Computed values

r2SCAN run on Ga2C (P-3m1), on the lattice of Al2C finished: density of states within about 0.2 eV of the Fermi energy = 0.239 states/eV per atom, average Fermi velocity = 6.920 10⁵ m/s, ħω_p (directional average) = 5.889 eV, intraband plasma energy for polarisation parallel to the basal plane = 6.045 eV, Drude plasma frequency for light polarized along c = 5.562 eV, ρ0λ averaged over transport directions = 13.10 10⁻¹⁶ Ω m²
PBEsol run on IrPt2Pd (P4/mmm, tetragonal), using the CoPt2Pd cell parameters (remark: doubtful) finished: density of states within about 0.2 eV of the Fermi energy = 1.605 states/eV per atom
HSE12s run on WPt5 (P-62m, hexagonal), P = 3 GPa finished: density of states within about 0.2 eV of the Fermi energy = 0.808 states/eV per atom
LDA run on Mg2Pt3As (R-3m, rhombohedral) finished: density of states within about 0.2 eV of the Fermi energy = 0.321 states/eV per atom